Simulation summary

With DFT-LDA, we obtain for HfSrP2 (R-3m) a density of states within about 0.2 eV of the Fermi level of 0.161 states/eV per atom and a mean Fermi velocity of 6.048 10⁵ m/s. Calculations on HgAl4As4Se (R3m) with r2SCAN meta-GGA (remark: without LO-TO splitting) yield a top optical phonon of 395 cm-1.